Simulation summary

A two-dimensional (2D) nanosheet of Al₄TaNb₃Te₁₆ was studied in GGA-PBE (remark: doubtful: it includes the strain energy of another functional's geometry), where its alloy formation energy referenced to the corresponding AlNbTe₄ and AlTaTe₄ sheets equals -0.318 meV per atom.